Compound & System & Theory & Remark & Ionization potential (IP) [eV] \\
\hline
MgSnSi$_{2}$O$_{6}$ & neutral magnesium antisite on the silicon site ($\mathrm{Mg_{Si}}$) in a sheet, 30-atom host supercell & LDA & doubtful & 4.6 \\